First-principles data

When D019 ZrNi3 (compare: elements) is calculated with DFT-LDA, the calculated LDA band gap is 0.00 eV.